DFT results

At the DFT-PBEsol level, Mn substituting for Ti in TiTaC2 (R-3m) (1 in 7) shows a density of states within about 0.4 eV of the Fermi energy of 0.326 states/eV per atom, a DOS spin polarization near EF of -3.16 %, a total spin magnetic moment of the cell of 1.719 Bohr magnetons and a largest single-site spin moment (m_max) of 1.980 Bohr magnetons.
At the r2SCAN+rVV10 level, C2Hf2N3NbTi2 (Imm2) shows a density of states within about 0.4 eV of the Fermi energy of 0.331 states/eV per atom.
At the PBE+rVV10L level, Ge on the Si site (site 4 of 4) in ordered Hf0.25Ti0.75Si (Pm) (dopant: Ge, 25%) shows a density of states within about 0.4 eV of the Fermi energy of 0.399 states/eV per atom.
At the DFT-r2SCAN level, Ge on the Si site (next to 5 Si and 5 W) in ordered W0.75Mo0.25Si2 (Pmmm) (on 1 of 16 sublattice sites) shows a density of states within about 0.4 eV of the Fermi energy of 0.111 states/eV per atom.
At the DFT-PBE level, a neutral In-site vacancy in rock-salt InN (Fm-3m) (calculated in a cell of 32 atoms) (remark: doubtful) shows a density of states within about 0.4 eV of the Fermi energy of 0.375 states/eV per atom.
According to vdW-DF-cx, CuNa2S4Ti (P-6m2) has a density of states within about 0.4 eV of the Fermi energy of 0.548 states/eV per atom.
At the DFT-PBE level, Zn on the Al site (site 2 of 5) in Al10CrW (P312) (on 1 of 30 sublattice sites) shows a density of states within about 0.4 eV of the Fermi energy of 0.277 states/eV per atom.
At the DFT-PBEsol level, ordered Mg0.5Zn0.5CuO2 (Pmmm) shows a density of states within about 0.4 eV of the Fermi energy of 0.350 states/eV per atom, a Hill-averaged shear modulus GH of 65.63 GPa and a Young's modulus (Voigt–Reuss–Hill average) of 176.3 GPa.
According to revTPSS, face-centered cubic Mg (remark: doubtful: the k-mesh, or the interpolation on it, may be too coarse) has a density of states within about 0.4 eV of the Fermi energy of 0.458 states/eV per atom.
At the WC level, As on the Ge site (next to 2 Si and 2 Sn) in CGe3Si3Sn (Pm) (dopant: As, 16.7%) shows a density of states within about 0.4 eV of the Fermi energy of 0.183 states/eV per atom.
According to DFT-r2SCAN, a neutral Ge-site vacancy in ordered Sn0.5Ge0.5 (F-43m) (calculated in a cell of 32 atoms) has a density of states within about 0.4 eV of the Fermi energy of 0.248 states/eV per atom.
At the DFT-PBEsol level, Fe7Zn (R-3m) (close dopant pair) shows a density of states within about 0.4 eV of the Fermi energy of 0.981 states/eV per atom, a DOS spin polarization near EF of 11.98 %, a total spin magnetic moment of the cell of 29.09 Bohr magnetons, a largest single-site spin moment (m_max) of 2.113 Bohr magnetons and a pair interaction energy (negative = attractive) of -0.189 eV.
At the DFT-PBE level, Co2NiRuSi8 (Pmmm) shows a density of states within about 0.4 eV of the Fermi energy of 0.334 states/eV per atom.
According to DFT-PBEsol, Fe on the Co site in CaF2-type CoSi2 (on 1 of 8 sublattice sites) has a density of states within about 0.4 eV of the Fermi energy of 0.408 states/eV per atom.
According to r2SCAN+D3(BJ), a neutral S vacancy in lautite (CuAsS) (Pnma) (24-atom cell) has a density of states within about 0.4 eV of the Fermi energy of 0.074 states/eV per atom.
According to PBEsol+SOC, pyrite-type Bi2Pt has a density of states within about 0.4 eV of the Fermi energy of 0.378 states/eV per atom.
According to DFT (LDA), an atomically thin sheet of MoTe2 has a density of states within about 0.4 eV of the Fermi energy of 0.317 states/eV per atom.
According to DFT-PBE, LaSb2Te2Y (P4mm) (remark: doubtful) has a density of states within about 0.4 eV of the Fermi energy of 0.213 states/eV per atom.
At the DFT-PBE level, Al on the Ge site in Ge3Hf5 (P6_3/mcm) (dopant: Al, 8.33%) shows a density of states within about 0.4 eV of the Fermi energy of 0.517 states/eV per atom.
When Au2Mn (I4/mmm) is measured, the ordered moment is 3 μB (CaC2 type, for Mn). At the DFT-r2SCAN level, Au2Mn (I4/mmm) shows a density of states within about 0.4 eV of the Fermi energy of 0.325 states/eV per atom, a DOS spin polarization near EF of -8.93 % and a largest single-site spin moment (m_max) of 4.168 Bohr magnetons.
According to MS2, Ga on the Al site in AlNiZr (P-62m) (dopant: Ga, 16.7%) has a density of states within about 0.4 eV of the Fermi energy of 0.545 states/eV per atom.
According to DFT-PBE, Sb on the Sn site in Ge3Si2Sn (P3m1) (on 1 of 4 sublattice sites) has a density of states within about 0.4 eV of the Fermi energy of 0.162 states/eV per atom.
According to vdW-DF2, Se8Sn3Ta (P2/m) has a density of states within about 0.4 eV of the Fermi energy of 0.252 states/eV per atom.
According to DFT (LDA), a neutral Nb-site vacancy (site 2 of 2) in MoNb2ReS8 (Pmm2) (calculated in a cell of 24 atoms) has a density of states within about 0.4 eV of the Fermi energy of 0.574 states/eV per atom.
At the DFT-r2SCAN level, CdFe2HfRe2 (Pm) shows a density of states within about 0.4 eV of the Fermi energy of 0.710 states/eV per atom, a DOS spin polarization near EF of 2.05 % and a largest single-site spin moment (m_max) of 2.410 Bohr magnetons.
When Fe (Im-3m) is measured, the ordered moment is 2.18 μB (for Fe, spin moment, 3d plus 4s, neutron diffraction). According to DFT-PBEsol, bcc Fe (Im-3m) has a density of states within about 0.4 eV of the Fermi energy of 0.932 states/eV per atom, a DOS spin polarization near EF of 34.89 % and a largest single-site spin moment (m_max) of 2.088 Bohr magnetons.
At the DFT-PBEsol level, a neutral Ga-site vacancy (site 2 of 2) in CdGa2Li (P2/m) (calculated in a cell of 24 atoms) (remark: doubtful: the k-mesh, or the interpolation on it, may be too coarse) shows a density of states within about 0.4 eV of the Fermi energy of 0.328 states/eV per atom.
At the DFT-r2SCAN level, Nb on the Ti site in C3Ta2Ti (I4/mmm) (on 1 of 5 sublattice sites) shows a density of states within about 0.4 eV of the Fermi energy of 0.290 states/eV per atom.
According to revTPSS, TaC (P63mc) has a density of states within about 0.4 eV of the Fermi energy of 0.357 states/eV per atom.
At the DFT-PBEsol level, B2 FeRh (remark: doubtful) shows a density of states within about 0.4 eV of the Fermi energy of 1.036 states/eV per atom.
At the DFT-PBEsol level, a neutral Mo-site vacancy (site 1 of 2) in Mo2P4TaW (Amm2) (calculated in a cell of 24 atoms) shows a density of states within about 0.4 eV of the Fermi energy of 0.341 states/eV per atom.
At the DFT-PBE level, Ag3In (Cmmm) ((110) biaxial strain, ε∥ = +0.5%) shows a density of states within about 0.4 eV of the Fermi energy of 0.290 states/eV per atom.